Crystal  Case  Functional  ¹⁴N principal hyperfine coupling constant (smallest in magnitude) [MHz]  Nitrogen-14 hyperfine interaction tensor eigenvalue with the middle absolute value [MHz]  Largest-magnitude principal value of the ¹⁴N hyperfine tensor [MHz]  Core-polarization contribution to the ¹⁴N isotropic hyperfine coupling constant [MHz]
aluminum nitride  Hf_Al–Zn_Al, charge +1, spin 1/2, about Cs symmetry, nucleus: N with 4 Al at 1.89 to 1.90 Å, 2.92 Å from the atom with the most spin  hybrid DFT (HSE06)  -0.08  -0.12  8.13  -2.63